DFT results

orthorhombic K₃B₃O₄(OH)₄·2H₂O (Cmc2₁) by r2SCAN meta-GGA => largest piezoelectric energy harvesting (PEH) figure of merit 1.5 GPa
Ge2Ta2O8(SO4) (Cc) by r2SCAN meta-GGA => largest piezoelectric energy harvesting (PEH) figure of merit 1.4 GPa
rhombohedral CaBi₂HfO₆ (R3) by r2SCAN meta-GGA => largest piezoelectric energy harvesting (PEH) figure of merit 80.2 GPa
monoclinic PZT 50/50 (Cm) by r2SCAN meta-GGA => largest piezoelectric energy harvesting (PEH) figure of merit 84.9 GPa